Simulation summary

CaSr$_{2}$TeO$_{6}$ (R-3) by DFT-r2SCAN → mean Bader charge (Sr) 1.64 e, mean Bader charge (Ca) 1.58 e, mean Bader charge (Te) 3.44 e, mean Bader charge (O) -1.38 e